Simulation summary

Within r2SCAN+rVV10, a free-standing (111) film of 8 cation layers cut from monoclinic (P21/c) Hf0.5Zr0.5O2 (Hf and Zr in alternate planes, bare) (remark: not checked against measurements) is found to have a surface stress along the 7.29 Å cell edge (tensile positive) of 4.68 N/m, a surface stress perpendicular to the 7.29 Å cell edge (tensile positive) of 1.97 N/m and a shear surface stress along the 7.29 Å cell edge (absolute value) of 1.41 N/m.